monoclinic TaWN2 in Cm, biaxial ε∥ = -0.8%, (001) plane
functional: PBEsol
electronic DOS in a window of about ±0.4 eV centered on the Fermi energy: 0.390 states/eV per atom
strain energy per atom: 2.841 meV atom⁻¹
direction-averaged in-plane stress σip (positive for tension): -4.376 GPa

orthorhombic TaMo in Cmmm
functional: LDA
electronic DOS in a window of about ±0.4 eV centered on the Fermi energy: 0.778 states/eV per atom

FePtPd6 in Cmcm
functional: r²SCAN
electronic DOS in a window of about ±0.4 eV centered on the Fermi energy: 0.921 states/eV per atom
spin polarisation near the Fermi level: -39.36 %
maximum spin magnetic moment on a single atom: 3.574 μB

orthorhombic TiMoSe4 in Imma
functional: PBEsol
electronic DOS in a window of about ±0.4 eV centered on the Fermi energy: 0.581 states/eV per atom

tetragonal Ba2MnHgS4 in P4/mmm, collinear AFM, moments changing sign from one (100) plane to the next
functional: PBE
electronic DOS in a window of about ±0.4 eV centered on the Fermi energy: 0.224 states/eV per atom
maximum spin magnetic moment on a single atom: 3.521 μB

monoclinic ordered Ta0.5Nb0.5O2 in P2_1/c, uniaxially strained by +3% along [100], zero transverse strain
functional: r²SCAN
electronic DOS in a window of about ±0.4 eV centered on the Fermi energy: 0.404 states/eV per atom
strain energy per atom: 11.90 meV atom⁻¹
stress along the uniaxial loading direction (positive for tension): 11.02 GPa

trigonal NiCuSn2 in P-3m1, using the AuCuSn2 cell parameters
functional: PBE
electronic DOS in a window of about ±0.4 eV centered on the Fermi energy: 0.505 states/eV per atom

HfTi3Si4 in Pm
functional: r²SCAN
electronic DOS in a window of about ±0.4 eV centered on the Fermi energy: 0.350 states/eV per atom

triclinic ordered CdSn0.5Ge0.5As2 in P1
functional: PBEsol
electronic DOS in a window of about ±0.4 eV centered on the Fermi energy: 0.184 states/eV per atom
total-energy difference E − E(ordered I-4): 51.60 meV atom⁻¹

rhombohedral RhCo in R-3m
functional: RPBE
electronic DOS in a window of about ±0.4 eV centered on the Fermi energy: 1.387 states/eV per atom
spin polarisation near the Fermi level: -30.34 %
maximum spin magnetic moment on a single atom: 1.936 μB

gamma′-Fe4C, spin-paired calculation
functional: PBE
electronic DOS in a window of about ±0.4 eV centered on the Fermi energy: 2.063 states/eV per atom
ΔE relative to the FM-initialized calculation: 313.2 meV per Fe atom

monoclinic HfTaSi3Ge in Cm
functional: revTPSS
electronic DOS in a window of about ±0.4 eV centered on the Fermi energy: 0.401 states/eV per atom

rhombohedral Al4HfZrC5 in R3m, biaxial ε∥ = -1.2%, (0001) plane
functional: vdW-DF2
electronic DOS in a window of about ±0.4 eV centered on the Fermi energy: 0.149 states/eV per atom

orthorhombic CoWP in Pnma, shear strain of +1.2% between the [010] and [001] directions
functional: PBEsol
electronic DOS in a window of about ±0.4 eV centered on the Fermi energy: 0.619 states/eV per atom
strain energy per atom: 0.672 meV atom⁻¹
τ_shear: 1.504 GPa

B13C2 in R-3m, at 8 GPa
functional: PBEsol
electronic DOS in a window of about ±0.4 eV centered on the Fermi energy: 0.219 states/eV per atom

monoclinic WTa5N6 in C2/m, using the WMo5N6 cell parameters
functional: r²SCAN
electronic DOS in a window of about ±0.4 eV centered on the Fermi energy: 0.277 states/eV per atom

orthorhombic CdTe5 in Pmna, +0.5% [010] uniaxial strain
functional: PBEsol+D3(BJ)
electronic DOS in a window of about ±0.4 eV centered on the Fermi energy: 0.510 states/eV per atom

trigonal CuAl5 in P-3m1, uniaxially strained by -4.5% along [0001], zero transverse strain
functional: PBEsol
electronic DOS in a window of about ±0.4 eV centered on the Fermi energy: 0.344 states/eV per atom
strain energy per atom: 14.37 meV atom⁻¹
stress along the uniaxial loading direction (positive for tension): -6.420 GPa

hexagonal LaFe3Si2 in P6/mmm, spin-paired calculation
functional: PBE
remark: doubtful
electronic DOS in a window of about ±0.4 eV centered on the Fermi energy: 1.448 states/eV per atom

tetragonal CaLiO2 in P4/mmm
functional: PBEsol
electronic DOS in a window of about ±0.4 eV centered on the Fermi energy: 0.636 states/eV per atom
maximum phonon frequency at Γ (simulation cell): 657.7 cm⁻¹

trigonal ordered PtS0.2SeTe0.8 in P3m1, biaxial ε∥ = -3%, (0001) plane
functional: PBE+D3(BJ)
electronic DOS in a window of about ±0.4 eV centered on the Fermi energy: 0.339 states/eV per atom
strain energy per atom: 19.82 meV atom⁻¹
direction-averaged in-plane stress σip (positive for tension): -4.957 GPa

TiMo3S8 in P-6m2, -3% biaxial strain in the (0001) plane, other dimensions held
functional: rev-vdW-DF2
remark: doubtful: the average over energy may be far from the value at the Fermi level itself, and can even change the other way
electronic DOS in a window of about ±0.4 eV centered on the Fermi energy: 0.143 states/eV per atom

orthorhombic Ag9InSnBi in Amm2, -0.75% [100] uniaxial strain
functional: PBEsol
electronic DOS in a window of about ±0.4 eV centered on the Fermi energy: 0.283 states/eV per atom
strain energy per atom: 0.174 meV atom⁻¹
stress along the uniaxial loading direction (positive for tension): -0.327 GPa

monoclinic Cu2As2O7 (copper diarsenate) in C2
functional: PBE
remark: not the ground state
electronic DOS in a window of about ±0.4 eV centered on the Fermi energy: 0.161 states/eV per atom
spin polarisation near the Fermi level: -0.35 %
maximum spin magnetic moment on a single atom: 0.587 μB

Fe3CoNi8 in Pmmm
functional: LDA
electronic DOS in a window of about ±0.4 eV centered on the Fermi energy: 0.876 states/eV per atom
spin polarisation near the Fermi level: -50.39 %
maximum spin magnetic moment on a single atom: 2.799 μB

hexagonal Zr5CuSn3 in P6_3/mcm
functional: PBEsol
electronic DOS in a window of about ±0.4 eV centered on the Fermi energy: 0.771 states/eV per atom

MoReS3Se in P3m1
functional: LDA
electronic DOS in a window of about ±0.4 eV centered on the Fermi energy: 0.456 states/eV per atom
maximum spin magnetic moment on a single atom: 0.000 μB

AlP2N3 in C2/m, +0.5% biaxial strain in the (001) plane
functional: rev-vdW-DF2
remark: doubtful
electronic DOS in a window of about ±0.4 eV centered on the Fermi energy: 0.155 states/eV per atom

monoclinic Nb2TiVO8 in C2/m
functional: r²SCAN+rVV10
electronic DOS in a window of about ±0.4 eV centered on the Fermi energy: 0.332 states/eV per atom
spin polarisation near the Fermi level: 60.21 %
maximum spin magnetic moment on a single atom: 1.916 μB

tetragonal RuNiAl2 in P4mm
functional: LDA
electronic DOS in a window of about ±0.4 eV centered on the Fermi energy: 0.436 states/eV per atom

orthorhombic ordered HfNiGe0.5Si0.5 in Pmn2_1
functional: PBE
remark: doubtful: the average over energy may be far from the value at the Fermi level itself, and can even change the other way
electronic DOS in a window of about ±0.4 eV centered on the Fermi energy: 0.380 states/eV per atom

monoclinic HfNbO4 in C2/m
functional: PBE
electronic DOS in a window of about ±0.4 eV centered on the Fermi energy: 0.143 states/eV per atom